DFT results

monoclinic HfO₂, P(O) center, charge state -1, at the O site coordinated by 3 Hf at 2.04–2.14 Å / DFT (r2SCAN) / mean QTAIM charge q(Hf) of 2 atoms 2.4 Å from the centre of the defect 2.45 e / Bader charge of one Hf atom 2.6 Å from the defect center 2.51 e / Bader charge of one O atom 2.7 Å from the defect center -1.30 e / mean QTAIM charge q(O) of 3 atoms 2.8 Å from the centre of the defect -1.33 e / Bader charge of one Hf atom 2.9 Å from the defect center 2.60 e / mean QTAIM charge q(O) of 2 atoms 2.9 Å from the centre of the defect -1.35 e